[rev-vdW-DF2] Hf₃S₅Te [P31m]: bulk modulus = 32 GPa
[PET-OMat-S (machine-learned potential)] AgMg₃Nb₆ [Amm2], at the lattice parameters of Nb₆AgHg₃: bulk modulus = 88 GPa